DFT results

PBEsol predicts that CaSn2 (P-3m1) (+1.5% [11-20] uniaxial strain) has an E_strain of 0.386 meV/atom and a σ (uniaxial, tension positive) of 0.417 GPa.

PBEsol predicts that MgNbIrZn (F-43m) has a formation energy of -0.32 eV per atom.

mBEEF predicts that tantalum arsenide (I4_1md) has a theoretical bandgap of 0.00 eV.

PBEsol predicts that SrPd2Sb (R-3m) has a stiffness matrix element C13 of 26.35 GPa, a stiffness matrix element C33 of 77.46 GPa, a stiffness matrix element C44 of 15.11 GPa, a ħω_p (directional average) of 4.849 eV, an unscreened plasma energy in the basal plane of 5.830 eV and a Drude ħω_p (c-axis component) of 1.604 eV.

PBEsol gives In2P2S2TeSe5 (P1) a formation energy of -0.24 eV per atom.

r²SCAN+rVV10 gives Fr2Cd2BrCl5 (Amm2) a formation energy of -1.81 eV per atom.

RPA@r²SCAN gives MgHfNi2 (Fm-3m) a formation energy of -0.33 eV per atom.

HISS predicts that La4Lu (R-3m) (pressure: 2 GPa) has a volume per atom of 35.6 Å³/atom.

Stillinger-Weber (force field) gives Cd3Hg2Te5 (R3m) a bulk modulus B of 42 GPa.

WC predicts that ZrHfNiSi3 (Amm2) has a near-Fermi-level density of states (DOS, window half-width ≈ 0.2 eV) of 0.594 states/eV per atom.

PBEsol predicts that Ti3C2N (P-3m1) has a minimum optical phonon frequency ω_min at the Γ point (imaginary modes negative) of 193.3 1/cm, a ρ_ph(300 K) in the ab plane of 10.82 μΩ cm, a c-axis electron-phonon resistivity at 300 K of 15.18 μΩ cm, an electron-phonon coupling constant λ of 0.319 and a mean free path of electrons at 300 K of 11.10 nm.

PBEsol gives Ca2YS3 (P-3m1) a volume per atom of 21.5 Å³/atom.